Formula & Case & Theory & Remark & Result \\
\hline
gaseous Co(CO)3 & name: tricarbonylcobalt & ωB97M-V//ωB97X-D3(BJ) & - & Co 3d share of the orbital emptied by vertical ionization 60 %; C 2p share of the orbital emptied by vertical ionization 20 %; O 2p share of the orbital emptied by vertical ionization 13 %; root-mean-square radius of the orbital emptied by vertical ionization 1.5 Å \\
interstitial B in amorphous Ta$_{4}$N$_{5}$ & geometry-optimized from the largest cavities, site average & r²SCAN & this method missed its lab check; a learned potential made the glass; the glass settled further at some sites; single hops understate the barrier to diffusion & barrier of the easiest single hop 1.36 eV; solution energy at the easiest hop's saddle (against bulk B) 1.70 eV \\
aqueous oxidation of the Si-Si bond of Si(GeH3)2(OH)-SiH3 (a cluster model of SiGe) by peracetic acid & extra explicit H2O: 3, etchant: 1 mol/L, reaction type: multistep oxidation & r²SCAN-D4/SMD//B3LYP-D4 & this method missed its lab check & Gibbs energy of the reactant complex relative to the separated reactants (25 °C) 16.5 kJ/mol; Gibbs energy of the first transition state relative to the separated reactants (Si-O forms and 2 H transfers, 25 °C) 65.5 kJ/mol; Gibbs energy of the intermediate relative to the separated reactants (adduct, 25 °C) 61.3 kJ/mol; Gibbs energy of the second transition state relative to the separated reactants (Si-O forms, Si-Si breaks and O-O breaks, 25 °C) 55.2 kJ/mol; Gibbs energy of the product complex relative to the separated reactants (25 °C) -490.0 kJ/mol \\
glassy InGaZnO$_{4}$ & 11 O atoms (those within 4 Å of the defect) at an O vacancy holding one H (charge +1; as H on metal; the missing O was bonded to 1 In, 1 Ga and 1 Zn; nearest metals Ga at 1.8 Å, Zn at 2.1 Å, In at 2.4 Å, Zn at 3.0 Å and Ga at 3.5 Å) & r²SCAN & not checked against measurements; a learned potential made the glass; includes a lasting rearrangement of the glass; without the cell's charged background, about 0.2 eV higher per unit of positive charge & mean initial-state O 1s binding-energy shift (relative to the same atoms without the defect) 0.15 eV \\